Calculated properties

Formula, System, Theory, Remark, Result
gaseous IrHCl2, name: dichlorohydridoiridium, binary-encounter-Bethe (BEB) theory on G0W0 levels//ωB97X-D3(BJ), not checked against measurements, Maxwellian electron-impact ionization rate coefficient at Te = 2 eV 3.5e-16 m³/s; Maxwellian electron-impact ionization rate coefficient at Te = 3 eV 3e-15 m³/s; Maxwellian electron-impact ionization rate coefficient at Te = 5 eV 2e-14 m³/s; Maxwellian electron-impact ionization rate coefficient at Te = 10 eV 1e-13 m³/s
gaseous Al(vinyl)3, name: trivinylaluminium, binary-encounter-Bethe (BEB) theory on G0W0 levels//ωB97X-D3(BJ), not checked against measurements, Maxwellian electron-impact ionization rate coefficient at Te = 2 eV 5.8e-16 m³/s; Maxwellian electron-impact ionization rate coefficient at Te = 3 eV 4.6e-15 m³/s; Maxwellian electron-impact ionization rate coefficient at Te = 5 eV 2.9e-14 m³/s; Maxwellian electron-impact ionization rate coefficient at Te = 10 eV 1.4e-13 m³/s
gaseous GeCl3(NCO), name: trichloro(isocyanato)germane, binary-encounter-Bethe (BEB) theory on G0W0 levels//ωB97X-D3(BJ), not checked against measurements, Maxwellian electron-impact ionization rate coefficient at Te = 2 eV 1.9e-16 m³/s; Maxwellian electron-impact ionization rate coefficient at Te = 3 eV 2.2e-15 m³/s; Maxwellian electron-impact ionization rate coefficient at Te = 5 eV 1.8e-14 m³/s; Maxwellian electron-impact ionization rate coefficient at Te = 10 eV 1.1e-13 m³/s
gaseous Rh(hfac)(C2H4), name: (ethylene)(hexafluoroacetylacetonato)rhodium, binary-encounter-Bethe (BEB) theory on G0W0 levels//ωB97X-D3(BJ), not checked against measurements, Maxwellian electron-impact ionization rate coefficient at Te = 2 eV 8.7e-16 m³/s; Maxwellian electron-impact ionization rate coefficient at Te = 3 eV 5.9e-15 m³/s; Maxwellian electron-impact ionization rate coefficient at Te = 5 eV 3.5e-14 m³/s; Maxwellian electron-impact ionization rate coefficient at Te = 10 eV 1.8e-13 m³/s
gaseous MgF2, name: magnesium difluoride, binary-encounter-Bethe (BEB) theory on G0W0 levels//ωB97X-D3(BJ), not checked against measurements, Maxwellian electron-impact ionization rate coefficient at Te = 2 eV 2.9e-17 m³/s; Maxwellian electron-impact ionization rate coefficient at Te = 3 eV 4e-16 m³/s; Maxwellian electron-impact ionization rate coefficient at Te = 5 eV 3.8e-15 m³/s; Maxwellian electron-impact ionization rate coefficient at Te = 10 eV 2.5e-14 m³/s
gaseous SnCl4(NMe3), name: tetrachloro(trimethylamine)tin, binary-encounter-Bethe (BEB) theory on G0W0 levels//ωB97X-D3(BJ), not checked against measurements, Maxwellian electron-impact ionization rate coefficient at Te = 2 eV 5.2e-16 m³/s; Maxwellian electron-impact ionization rate coefficient at Te = 3 eV 5e-15 m³/s; Maxwellian electron-impact ionization rate coefficient at Te = 5 eV 3.6e-14 m³/s; Maxwellian electron-impact ionization rate coefficient at Te = 10 eV 2e-13 m³/s
gaseous Rh(NH2), name: amidorhodium, binary-encounter-Bethe (BEB) theory on G0W0 levels//ωB97X-D3(BJ), not checked against measurements, Maxwellian electron-impact ionization rate coefficient at Te = 2 eV 1.2e-15 m³/s; Maxwellian electron-impact ionization rate coefficient at Te = 3 eV 6.3e-15 m³/s; Maxwellian electron-impact ionization rate coefficient at Te = 5 eV 2.8e-14 m³/s; Maxwellian electron-impact ionization rate coefficient at Te = 10 eV 1.1e-13 m³/s
gaseous IrMe(CO), name: carbonyl(methyl)iridium, binary-encounter-Bethe (BEB) theory on G0W0 levels//ωB97X-D3(BJ), not checked against measurements, Maxwellian electron-impact ionization rate coefficient at Te = 2 eV 9.8e-16 m³/s; Maxwellian electron-impact ionization rate coefficient at Te = 3 eV 5.6e-15 m³/s; Maxwellian electron-impact ionization rate coefficient at Te = 5 eV 2.8e-14 m³/s; Maxwellian electron-impact ionization rate coefficient at Te = 10 eV 1.2e-13 m³/s
gaseous TaF5(NH3), name: amminepentafluorotantalum, binary-encounter-Bethe (BEB) theory on G0W0 levels//ωB97X-D3(BJ), not checked against measurements, Maxwellian electron-impact ionization rate coefficient at Te = 2 eV 3.9e-17 m³/s; Maxwellian electron-impact ionization rate coefficient at Te = 3 eV 6.4e-16 m³/s; Maxwellian electron-impact ionization rate coefficient at Te = 5 eV 7.2e-15 m³/s; Maxwellian electron-impact ionization rate coefficient at Te = 10 eV 5.5e-14 m³/s
gaseous Pt(MeCp)HMe2, name: hydridodimethyl(methylcyclopentadienyl)platinum, binary-encounter-Bethe (BEB) theory on Hartree-Fock orbitals with an ωB97M-V threshold, not checked against measurements, Maxwellian electron-impact ionization rate coefficient at Te = 2 eV 1e-15 m³/s; Maxwellian electron-impact ionization rate coefficient at Te = 3 eV 6.5e-15 m³/s; Maxwellian electron-impact ionization rate coefficient at Te = 5 eV 3.7e-14 m³/s; Maxwellian electron-impact ionization rate coefficient at Te = 10 eV 1.8e-13 m³/s
gaseous Hf(CF3)(NMe2)3, name: tris(dimethylamido)(trifluoromethyl)hafnium, binary-encounter-Bethe (BEB) theory on G0W0 levels//ωB97X-D3(BJ), not checked against measurements, Maxwellian electron-impact ionization rate coefficient at Te = 2 eV 9.8e-16 m³/s; Maxwellian electron-impact ionization rate coefficient at Te = 3 eV 7e-15 m³/s; Maxwellian electron-impact ionization rate coefficient at Te = 5 eV 4.4e-14 m³/s; Maxwellian electron-impact ionization rate coefficient at Te = 10 eV 2.3e-13 m³/s
gaseous InH2(AsH3), name: (arsine)dihydridoindium, binary-encounter-Bethe (BEB) theory on G0W0 levels//ωB97X-D3(BJ), not checked against measurements, Maxwellian electron-impact ionization rate coefficient at Te = 2 eV 1.1e-15 m³/s; Maxwellian electron-impact ionization rate coefficient at Te = 3 eV 5.4e-15 m³/s; Maxwellian electron-impact ionization rate coefficient at Te = 5 eV 2.5e-14 m³/s; Maxwellian electron-impact ionization rate coefficient at Te = 10 eV 1e-13 m³/s
gaseous MnH2, name: manganese dihydride, binary-encounter-Bethe (BEB) theory on Hartree-Fock orbitals with an ωB97M-V threshold, not checked against measurements, Maxwellian electron-impact ionization rate coefficient at Te = 2 eV 2.4e-16 m³/s
gaseous GaH2Cl, name: chlorodihydridogallium, binary-encounter-Bethe (BEB) theory on G0W0 levels//ωB97X-D3(BJ), not checked against measurements, Maxwellian electron-impact ionization rate coefficient at Te = 2 eV 1.5e-16 m³/s; Maxwellian electron-impact ionization rate coefficient at Te = 3 eV 1.4e-15 m³/s; Maxwellian electron-impact ionization rate coefficient at Te = 5 eV 1e-14 m³/s; Maxwellian electron-impact ionization rate coefficient at Te = 10 eV 5.3e-14 m³/s
gaseous AsH(NH2), name: amidohydridoarsenic, binary-encounter-Bethe (BEB) theory on G0W0 levels//ωB97X-D3(BJ), not checked against measurements, Maxwellian electron-impact ionization rate coefficient at Te = 2 eV 5e-16 m³/s; Maxwellian electron-impact ionization rate coefficient at Te = 3 eV 3e-15 m³/s; Maxwellian electron-impact ionization rate coefficient at Te = 5 eV 1.5e-14 m³/s; Maxwellian electron-impact ionization rate coefficient at Te = 10 eV 6.4e-14 m³/s
gaseous Ta(NH2)5, name: pentaamidotantalum, binary-encounter-Bethe (BEB) theory on G0W0 levels//ωB97X-D3(BJ), not checked against measurements, Maxwellian electron-impact ionization rate coefficient at Te = 2 eV 9.1e-16 m³/s; Maxwellian electron-impact ionization rate coefficient at Te = 3 eV 6.1e-15 m³/s; Maxwellian electron-impact ionization rate coefficient at Te = 5 eV 3.4e-14 m³/s; Maxwellian electron-impact ionization rate coefficient at Te = 10 eV 1.6e-13 m³/s